Simulation summary

Be on Ta's site in amorphous Ta4N, mean over sites by PBEsol on r2SCAN geometries (remark: not checked against measurements; a learned potential made the glass; sites were chosen for an easy hop of the host's atom) → barrier to hop into a neighbouring Ta vacancy 0.66 eV
Pt substituted at the Ta position in non-crystalline TaB2, arithmetic mean over sites by RPBE on r2SCAN geometries (remark: not checked against measurements; a learned potential made the glass; sites were chosen for an easy hop of the host's atom) → barrier to hop into a neighbouring Ta vacancy 0.56 eV
In on Ta's site in amorphous Ta50N32O18, mean over sites by r2SCAN (remark: not checked against measurements; a learned potential made the glass; sites were chosen for an easy hop of the host's atom) → barrier to hop into a neighbouring Ta vacancy 1.13 eV
P substituted at the Ta position in non-crystalline Ta50Si20N30, arithmetic mean over sites by PBEsol on r2SCAN geometries (remark: not checked against measurements; a learned potential made the glass; some hops don't start from their lowest state; sites were chosen for an easy hop of the host's atom) → barrier to hop into a neighbouring Ta vacancy 0.32 eV